Calculated properties

Q: What does r2SCAN+rVV10//rev-vdW-DF2 give for the reaction CCHCCHCHCHCO* → CHCHCHCCHC* + CO* on Rh(111) (remark: not checked against measurements; the slab's lower magnetic state isn't used)?
A: The ΔE_rxn (species adsorbed separately) is -0.46 eV.

Task: estimate the r2SCAN+rVV10//rev-vdW-DF2 result for the reaction SiCl3* → SiCl2* + Cl* on Mo(110) (remark: not checked against measurements).
Answer: ΔE_rxn (species adsorbed separately) -1.00 eV

Task: estimate the r2SCAN+rVV10 result for the reaction MoCl5 → MoCl5* (between the inhibitors) at a full inhibitor layer of methanethiol (bound by MeSH → CH3S* + ½ H2; 6.2 per nm²), less one molecule per cell, on pristine TiN(100) (1.78 nm² periodic slab model) (remark: not checked against measurements).
Answer: reaction energy to the adsorbed products, relative to the separated reactants -2.56 eV

Task: estimate the rev-vdW-DF2 result for the reaction AlH3Cl* + TiCl3* → TiHCl3* + AlH2Cl* on the Al-terminated Al3Ti(110) surface (remark: this method puts whole depositions too far uphill).
Answer: ΔE_rxn (species adsorbed separately) -0.49 eV

Q: What does r2SCAN+rVV10 give for the reaction Mo(NtBu)2(NMe2)2 → Mo(NtBu)2(NMe2)* + NMe2* (Mo(NtBu)2(NMe2)2 = bis(tert-butylimido)bis(dimethylamido)molybdenum) at a full inhibitor layer of trimethoxy(propyl)silane (bound by Si(nPr)(OMe)3 → SiC5H13O2* + CH2O* + ½ H2; 2.0 per nm²) on clean tungsten (110) surface (1.48 nm² periodic slab model) (remark: not checked against measurements; a product has no bond to the surface, and might desorb; the inhibitors move aside, over an unknown barrier)?
A: The reaction energy to the adsorbed products, relative to the separated reactants is 0.78 eV.

Task: estimate the rev-vdW-DF2 result for the surface reaction Ru(TMM)(CO)3(ads) → Ru(CO)3(ads) + TMM(ads) on Ru(10-15) (tmm: trimethylenemethane) (remark: this method puts whole depositions too far uphill).
Answer: ΔE_rxn (species adsorbed separately) -0.83 eV

Q: What does HSE06-D3(BJ)//r2SCAN+rVV10 give for the reaction SiMe2(nOct)(NMe2) → SiMe2(nOct)* + NMe2* (SiMe2(nOct)(NMe2) = (dimethylamino)dimethyl(octyl)silane) on amorphous Al2O3 with 7.2 OH/nm² (2.22 nm² periodic slab model) (remark: not checked against measurements; one patch of a glass that a learned potential made; other bonds change too; the slab has a lower form)?
A: The reaction energy to the adsorbed products, relative to the separated reactants is -0.85 eV.

Task: estimate the optB88-vdW//r2SCAN+rVV10 result for the reaction C3H9OSi* + H* → C3H10OSi at a full inhibitor layer of (dimethylamino)trimethylsilane (bound by SiMe3(NMe2) + H* → SiC3H9* + C2H7N; 2.7 per nm²) on amorphous MoO3 with 4.1 OH per nm² (a model of molybdenum's native oxide) (1.46 nm² cell) (remark: r2SCAN+rVV10 missed its lab check on layers' densities and losses; one patch of a glass that a learned potential made).
Answer: energy change of reaction, with the products still adsorbed 0.49 eV, reaction energy with products at infinite separation 1.21 eV and E_des of the gaseous product 0.72 eV

Q: What does optB88-vdW//rev-vdW-DF2 give for the reaction Ir(MeCp)(cod)* + O* → Ir(cyclo[CCH2CH2CHCHCH2CH2CH])(MeCp)* + OH* on Ir(211) (cod: 1,5-cyclooctadiene) (remark: this method puts whole depositions too far uphill)?
A: The ΔE_rxn (species adsorbed separately) is -1.05 eV.

Q: What does optB88-vdW//r2SCAN+rVV10 give for the reaction O-H* + HfCpCl3 → O-Hf(C5H5)Cl2* + HCl (HfCpCl3 = trichloro(cyclopentadienyl)hafnium) on amorphous WO3 with an OH density of 4.1 nm⁻², as a model of native W oxide (1.46 nm² periodic slab model) (remark: not checked against measurements; one patch of a glass that a learned potential made)?
A: The reaction energy to the adsorbed products, relative to the separated reactants is -0.83 eV, the reaction energy from the separated reactants to the separated products is -0.73 eV and the E_des of the gaseous product is 0.10 eV.

Task: estimate the optB88-vdW//rev-vdW-DF2 result for the reaction CH3CCH* → CH2CCH* + H* on N-terminated ε-TaN(10-11) (remark: not checked against measurements).
Answer: ΔE_rxn (species adsorbed separately) -0.83 eV

Q: What does RPBE//r2SCAN+rVV10 give for the reaction H* + H* → H2(g) (recombinative desorption) at neighbouring atoms of two dimers in one row (Si-H and Si-H) on otherwise clean Si(001)-2×1, calculated in a cell of four dimers (1.18 nm² simulation cell) (remark: not checked against measurements; a bare dimer is flat rather than buckled in some state; a state with two lone dangling bonds may have a lower, spin-polarized form)?
A: The reaction energy with products at infinite separation is 1.38 eV.

Q: What does r2SCAN+rVV10//rev-vdW-DF2 give for CH3CH(ads) → CH2CH(ads) + H(ads) on NiSi(010) (Ni/Si termination, b < a < c) (remark: not checked against measurements)?
A: The ΔE_rxn (species adsorbed separately) is -0.05 eV.

Q: What does r2SCAN+rVV10//rev-vdW-DF2 give for the reaction CuH* → Cu* + H* on Al-terminated θ-CuAl2(001) (remark: this method puts whole depositions too far uphill; the surface itself rearranges)?
A: The ΔE_rxn (species adsorbed separately) is 0.16 eV.

Task: estimate the ωB97M-V//r2SCAN+rVV10 result for the reaction AcOH → OAc* + H* (by O-H scission; AcOH = acetic acid) on amorphous HfO2 with 6.7 OH/nm² (1.19 nm² periodic slab model) (remark: not checked against measurements; one patch of a glass that a learned potential made; other bonds change too).
Answer: reaction energy to the adsorbed products, relative to the separated reactants -1.49 eV

Task: estimate the RPBE//rev-vdW-DF2 result for splitting of CH3N(CH3)CHC(CH3)(O)O* into co-products CH3N(CH)CH3* and CH3C(O)O* on the (111) face of copper (remark: not checked against measurements).
Answer: ΔE_rxn (species adsorbed separately) -0.99 eV

Task: estimate the r2SCAN+rVV10 result for the reaction SiH2Cl* + H* → SiH2* + HCl(g) (elimination from an adsorbed fragment; the group's Cl leaves with the other site's H, and its Si atom bonds to that site) at two neighbouring atoms of a step's edge (Si-SiH2Cl and Si-H) on otherwise H-passivated 4H-SiC(000-1) surface with bilayer-high steps (2.62 nm² simulation cell) (remark: not checked against measurements).
Answer: reaction energy with products at infinite separation 2.43 eV, ΔE_rxn (adsorbed products, before desorption) 2.17 eV and desorption energy of the gas-phase product 0.26 eV

Task: estimate the PBE0-D3(BJ) on r2SCAN+rVV10 geometries result for the reaction Si-O + NH3 → Si-NH2 + H-O of one molecule with one Si-O bond in porous low-k organosilicate glass (SiCOH) with two methyl groups per three Si atoms (simulated as Si27C18O45H54) (a single 1.64 Å bond, picked for its low TS energy, between the attacked Si (bound to 3 O, 1 C) and the leaving O (bound to 2 Si, bond angle 131°)) (remark: the same calculation in r2SCAN+rVV10 missed its lab check on reaction energies; the glass is a bond-switching model).
Answer: ΔEr with respect to the isolated gas molecule and the empty glass host (exothermic if < 0) 0.30 eV

Q: What does r2SCAN+rVV10//rev-vdW-DF2 give for SiH3SiH2* → SiH3* + SiH2* over Ni-terminated δ-Ni2Si (100) (b < a < c) (remark: not checked against measurements; a bond is so stretched that an adsorbate may be little more than its pieces)?
A: The ΔE_rxn (species adsorbed separately) is -0.50 eV.

Q: What does HSE06-D3(BJ)//r2SCAN+rVV10 give for the reaction Ru(tmm)(CO)3 → Ru(tmm)(CO)2* + CO (Ru(tmm)(CO)3 = tricarbonyl(trimethylenemethane)ruthenium) at a full inhibitor layer of acetylacetone (enol) (bound by Hacac + OH* → C5H7O2* + H2O; 2.0 per nm²) on amorphous TiO2 with 4.1 OH/nm² (1.46 nm² periodic slab model) (remark: not checked against measurements; one patch of a glass that a learned potential made)?
A: The reaction energy to the adsorbed products, relative to the separated reactants is 0.28 eV and the reaction energy from the separated reactants to the separated products is 0.53 eV.

Task: estimate the r2SCAN+rVV10 result for the reaction Si-O + HF → Si-F + H-O of one molecule with one Si-O bond in FSG (SiOF) with 7 at.% F (modeled as Si36F8O68) (single site selected for low ETS, d(Si–O) = 1.62 Å, θ(Si–O–Si) = 122°, attacked Si bonded to 1 F + 3 O, leaving O to 2 Si) (remark: this method missed its lab check on reaction energies; the glass is a bond-switching model; the attacked bond doesn't fully break).
Answer: ΔEr with respect to the isolated gas molecule and the empty glass host (exothermic if < 0) -0.22 eV

Task: estimate the RPBE//rev-vdW-DF2 result for the reaction Al(C2H5)3* + TaCl5* → Al(C2H5)3Cl* + TaCl4* on the Al-terminated Al3Ta(110) surface (remark: this method puts whole depositions too far uphill; the program warned about an electronic state).
Answer: ΔE_rxn (species adsorbed separately) -1.04 eV

Q: What does RPBE//r2SCAN+rVV10 give for the reaction Ge (second layer) + Si (top layer) → Ge (top layer) + Si (second layer) (direct exchange between the top two layers; the two bonded atoms swap places directly, with no adatom or vacancy to help) on clean strained Si(001)-(2×1), ε∥ = −3.0% (2.22 nm² simulation cell) (remark: not checked against measurements; a bare dimer is flat rather than buckled in some state)?
A: The reaction energy, E(products) − E(reactants) is -0.44 eV.

Task: estimate the optB88-vdW//rev-vdW-DF2 result for Al(N(CH3)2)(acac)* dissociation into Al(acac)* and N(CH3)2* on Al/Ir-terminated IrAl(110) (acac: acetylacetonate) (remark: this method puts whole depositions too far uphill).
Answer: ΔE_rxn (species adsorbed separately) 0.66 eV